| formula | symmetry | case | theory | remark | result |
|---|---|---|---|---|---|
| zinc blende cadmium(II) telluride | F-43m, no. 216 | Cr-for-Cd substitution | r2SCAN+rVV10 with HSE06 band edges | - | unpaired-electron count n_unp at a net charge of +1 3; unpaired-electron count n_unp at a net charge of 0 4; unpaired-electron count n_unp at a net charge of -1 5 |
| In2ZnTe3Se | P1, no. 1 | Sn-for-In substitution, site 1a at 0.24 0.76 0.48 | r2SCAN+rVV10 with HSE06 band edges | - | unpaired-electron count n_unp at a net charge of +1 0.00; unpaired-electron count n_unp at a net charge of 0 1; unpaired-electron count n_unp at a net charge of -1 0.00 |
| Sn2MgO5 | Cmcm, no. 63 | Mg on the Sn site | r2SCAN with HSE06 band edges | further charges may be stable | unpaired-electron count n_unp at a net charge of 0 0.00; unpaired-electron count n_unp at a net charge of -1 1; unpaired-electron count n_unp at a net charge of -2 0.00 |
| monoclinic hafnium(IV) oxide | - | interstitial Cr atom | r2SCAN with HSE06 band edges | - | unpaired-electron count n_unp at a net charge of +5 1; unpaired-electron count n_unp at a net charge of +4 2; unpaired-electron count n_unp at a net charge of +3 3; unpaired-electron count n_unp at a net charge of +2 4; unpaired-electron count n_unp at a net charge of +1 3; unpaired-electron count n_unp at a net charge of 0 2 |
| silicon(IV) selenide | P21/c, no. 14 | native Se interstitial | r2SCAN+rVV10 with HSE06 band edges | - | unpaired-electron count n_unp at a net charge of +1 1; unpaired-electron count n_unp at a net charge of 0 0.00; unpaired-electron count n_unp at a net charge of -1 1; unpaired-electron count n_unp at a net charge of -2 0.00 |
| Hf7Ca2O16 | R-3, no. 148 | Ca monovacancy | r2SCAN with HSE06 band edges | - | unpaired-electron count n_unp at a net charge of +2 2; unpaired-electron count n_unp at a net charge of +1 1; unpaired-electron count n_unp at a net charge of 0 0.00; unpaired-electron count n_unp at a net charge of -1 1; unpaired-electron count n_unp at a net charge of -2 0.00 |
| In2ZnCu2S5 | Cm, no. 8 | Sn-for-In substitution, site 2a at 0.6 0 0.6 | r2SCAN with HSE06 band edges | - | unpaired-electron count n_unp at a net charge of +1 0.00; unpaired-electron count n_unp at a net charge of 0 1 |
| AuRbSe | Cmcm, no. 63 | Au monovacancy | r2SCAN+rVV10 with HSE06 band edges | - | unpaired-electron count n_unp at a net charge of +1 0.00; unpaired-electron count n_unp at a net charge of 0 1; unpaired-electron count n_unp at a net charge of -1 0.00 |
| CdSbS2Cl | Pnma, no. 62 | In-for-Cd substitution | r2SCAN with HSE06 band edges | - | unpaired-electron count n_unp at a net charge of +1 0.00; unpaired-electron count n_unp at a net charge of 0 1; unpaired-electron count n_unp at a net charge of -1 0.00 |
| Bi2O6Se | Ccce, no. 68 | Bi monovacancy | r2SCAN with HSE06 band edges | further charges may be stable | unpaired-electron count n_unp at a net charge of +2 1; unpaired-electron count n_unp at a net charge of +1 2; unpaired-electron count n_unp at a net charge of -3 0.00 |
| chalcopyrite zinc germanium diarsenide | - | As on the Zn site | r2SCAN with HSE06 band edges | further charges may be stable | unpaired-electron count n_unp at a net charge of +2 1; unpaired-electron count n_unp at a net charge of +1 0.00; unpaired-electron count n_unp at a net charge of -1 0.00 |
| ScInB2O6 | R-3, no. 148 | Sc monovacancy | r2SCAN with HSE06 band edges | - | unpaired-electron count n_unp at a net charge of -2 1; unpaired-electron count n_unp at a net charge of -3 0.00 |
| ZnSr2N2 | I4/mmm, no. 139 | Al-for-Zn substitution | r2SCAN with HSE06 band edges | - | unpaired-electron count n_unp at a net charge of +1 0.00; unpaired-electron count n_unp at a net charge of 0 1 |
| cubic SrTiO3 | Pm-3m | Co on Sr's site | r2SCAN with HSE06 band edges | The perfect crystal gains by a distortion that a defect or a carrier set off in another calculation, so it is probably unstable at 0 K, and these numbers are for the undistorted form | unpaired-electron count n_unp at a net charge of +3 2; unpaired-electron count n_unp at a net charge of 0 3; unpaired-electron count n_unp at a net charge of -1 2 |
| NaBS2 | R-3c | Na vacancy | r2SCAN with HSE06 band edges | further charges may be stable | unpaired-electron count n_unp at a net charge of 0 1; unpaired-electron count n_unp at a net charge of -1 0.00 |
| Al4GaP5 | Imm2, no. 44 | Cr-for-Ga substitution | r2SCAN with HSE06 band edges | - | unpaired-electron count n_unp at a net charge of +1 2; unpaired-electron count n_unp at a net charge of 0 3; unpaired-electron count n_unp at a net charge of -1 4 |